DFT results

At the rev-vdW-DF2 level, CH3OH on δ-Ni2Si(100), Ni-terminated, in the b < a < c axis setting shows a shortest bond from adsorbate O to surface Ni of 2.04 Å, a C-H bond length within the adsorbate of 1.10 Å, a C-O bond length within the adsorbate of 1.45 Å and a O-H bond length within the adsorbate of 0.97 Å.
According to rev-vdW-DF2, CH3OH on the (111) surface of nickel has a shortest bond from adsorbate O to surface Ni of 2.10 Å, a C-H bond length within the adsorbate of 1.10 Å, a C-O bond length within the adsorbate of 1.45 Å and a O-H bond length within the adsorbate of 0.98 Å.
According to r2SCAN+rVV10, Si(OEt)4 adsorbed on bare NiSi(010), in the setting Pnma, whose b is the shortest axis (coverage 0.44 per nm², intact) (remark: the thin slab distorts; the surface is metastable, as it has a lower form) has a shortest bond from adsorbate O to surface Ni of 2.21 Å, a shortest bond from adsorbate O to surface Si of 1.95 Å, a largest change in C-O bond length on adsorption of 0.069 Å, a largest change in Si-O bond length on adsorption of 0.057 Å and a largest change in C-C bond length on adsorption of -0.011 Å.